Computed values

## TaNbV₂O₁₀ (Pm, No. 6)
DFT (PBE) results
lattice constant a: 4.035 Å
b-axis lattice constant: 3.747 Å
c-axis length: 12.44 Å
mass density: 4.729 g/cc
average nearest-neighbor distance ⟨dNN⟩: 1.778 Å
∠(a, c) of the conventional cell: 90.00 °